(0001)-oriented wurtzite-phase ZnO, surface-hydroxylated to 5.6 bridging OH groups/nm², surface O atom (bonded to H and 2 Zn; 0.1 Å above the adsorbate-free surface's top heavy atom) beside the adsorbed product of the step OH* + AcOH → OAc* + H2O, coverage 0.92 per nm² | r2SCAN ΔSCF on r2SCAN+rVV10 geometries (remark: the slab has an unscreened polarization field; the product may have lower forms) | final-state relaxation term in BE(O 1s) − BE(substrate O 1s): 1.03 eV